{"formula": "gas-phase oxygen transfer Rh(acac)(CO) + N2O → RhO(acac)(CO) + N2", "case": "acac: acetylacetonate", "xc": "transition-state theory with Eckart tunneling on PW6B95-D3(BJ)//ωB97X-D3(BJ)", "remark": "the same calculation in ωB97M-V missed its lab check on rates; spin-contaminated; needs a change of spin, so may be far slower", "singlet-channel log₁₀[k∞(100 °C)/(cm³ molecule⁻¹ s⁻¹)]": -21.0, "singlet-channel log₁₀[k∞(200 °C)/(cm³ molecule⁻¹ s⁻¹)]": -19.5, "singlet-channel log₁₀[k∞(300 °C)/(cm³ molecule⁻¹ s⁻¹)]": -18.4, "singlet-channel log₁₀[k∞(400 °C)/(cm³ molecule⁻¹ s⁻¹)]": -17.6}
{"formula": "reaction SiHCH3* → CH3* + SiH* on Si/Ti-terminated C54-TiSi2(131) (axes a < b < c)", "xc": "r2SCAN+rVV10//rev-vdW-DF2", "remark": "the same calculation in rev-vdW-DF2 missed its lab check", "energy barrier for the surface reaction from the adsorbed initial state [eV]": 0.83}
{"formula": "alpha-quartz GeO2", "case": "vacancy–H complex (Va_Ge–H_i), ground-state structure at each charge state q", "xc": "HSE06", "remark": "not checked against measurements", "change in defect formation energy at -1.5% volumetric strain under hydrostatic deformation, charge state -1, Fermi level at the VBM [meV]": -48, "change in defect formation energy at +1.5% volumetric strain under hydrostatic deformation, charge state -1, Fermi level at the VBM [meV]": 42, "ΔE_form (-2% biaxial strain, (001) plane, q = -1, EF at VBM) [meV]": -233, "ΔE_form (+2% biaxial strain, (001) plane, q = -1, EF at VBM) [meV]": 178, "ΔE_form (-1% strain, uniaxial stress ∥ [100], q = -1, EF at VBM, most stable orientation) [meV]": -115, "ΔE_form (+1% strain, uniaxial stress ∥ [100], q = -1, EF at VBM, most stable orientation) [meV]": -26}
{"formula": "gaseous AsH(OH)", "case": "name: hydrido(hydroxo)arsenic", "xc": "PBE0-D3(BJ)//ωB97X-D3(BJ)", "remark": "not checked against measurements", "ionization energy without geometry relaxation [eV]": 8.49, "adiabatic ionization energy [eV]": 8.39, "VEA [eV]": 0.57, "adiabatic EA [eV]": 0.87, "VDE (anion) [eV]": 1.10}
{"formula": "pristine Cu(111)", "case": "trichloro(cyclopentadienyl)hafnium adsorbed on a full inhibitor layer of aniline (bound by aniline → C6H6N* + ½ H2; 5.4 per nm²), less one molecule per cell,, 1.48 nm² supercell, gas pressure 10 Pa", "xc": "transition-state theory on r2SCAN+rVV10", "remark": "not checked against measurements; with estimated vibrations", "log10(equilibrium coverage) of the molecularly adsorbed species at 250 °C, as a fraction of sites and with reactions neglected": -9.4}
{"formula": "gas-phase reaction W(C6H6)(CO)3 → W(C6H6)(CO)2 + CO", "xc": "CCSD(T)//PBE0-D3(BJ)", "remark": "a ground state's spin is unsure", "bond dissociation enthalpy at 298 K [kJ mol⁻¹]": 238.0}
{"formula": "zinc-blende Ge0.5Si0.5", "sg": "F-43m, No. 216", "case": "Bi dopant on a Ge site", "xc": "r2SCAN", "Bader charge of the Bi atom in charge state +1 [e]": -0.20}
{"formula": "the gas-phase dissociation SbH2(iPr)⁺ → SbH(iPr)⁺ (rearranged) + H", "xc": "ωB97M-V//ωB97X-D3(BJ)", "remark": "not checked against measurements", "dissociation energy D_0 [eV]": 2.04}